Within rev-vdW-DF2, acetylacetonate adsorbed on Ru(101̄5) (1.35 nm² cell, acac: acetylacetonate) (remark: a forced packing, past saturation) is found to have a work function at a coverage of 5.2 per nm² of 4.64 eV and a Bader net charge per adsorbed species (mean) at 5.2/nm² of -0.57 e.
A free-standing 0.84 nm thick (001) film of orthorhombic NiSi (nickel monosilicide) in Pnma (12 atomic layers, Si termination top and bottom, bulk-truncated d_12(Si–Ni) = 0.59 Å) was studied in PBEsol on rescaled r2SCAN geometries (remark: this method missed its lab check on elements' work functions), where its work function equals 4.50 eV.
O adsorbed on clean Cu(111), coverage 1.5 nm⁻² (lateral cell area of 0.66 nm²) was studied in RPBE//r2SCAN+rVV10 (remark: r2SCAN+rVV10 missed its lab check on level shifts), where its work function equals 4.94 eV and its Δφ vs. the unmodified surface equals 0.28 eV.
Within rev-vdW-DF2, surface-bound CH₃CH(CH₂)CH₃ on the mixed Al/Rh-terminated (110) plane of RhAl (simulation cell of 1.01 nm² in the surface plane) (remark: a forced packing, past saturation) is found to have a work function at a coverage of 6.9 per nm² of 4.08 eV and a Bader net charge per adsorbed species (mean) at 6.9/nm² of -0.49 e.
Within rev-vdW-DF2//r2SCAN+rVV10, Cl adsorbed on clean W(110), coverage 3.5 nm⁻² (lateral cell area of 0.85 nm²) (remark: r2SCAN+rVV10 missed its lab check on level shifts) is found to have a work function of 4.60 eV and a Δφ vs. the unmodified surface of -0.40 eV.
Within rev-vdW-DF2, the Si-terminated ZrSi₂(021) surface with an adsorbed layer of atomic iodine (lattice constants c < a < b) (simulation cell of 0.92 nm² in the surface plane) is found to have a work function at a coverage of 4.4 per nm² of 4.50 eV, a Bader net charge per adsorbed species (mean) at 4.4/nm² of -0.42 e, a work function at a coverage of 5.5 per nm² of 4.55 eV, a Bader net charge per adsorbed species (mean) at 5.5/nm² of -0.41 e, a work function at a coverage of 6.6 per nm² of 4.66 eV and a Bader net charge per adsorbed species (mean) at 6.6/nm² of -0.39 e.
an adlayer of N(CH3)2 on Al/Co-terminated CoAl(110) (0.91 nm² cell) was studied in rev-vdW-DF2 (remark: a forced packing, past saturation), where its work function at a coverage of 6.6 per nm² equals 3.48 eV and its Bader net charge per adsorbed species (mean) at 6.6/nm² equals -0.69 e.
one Pt atom on free-standing graphene with a divacancy whose 4 rim atoms are replaced by N (where it lands, in a periodic sheet of 70 atoms) was studied in r2SCAN+rVV10, where its work function of the atom-bearing side equals 4.21 eV.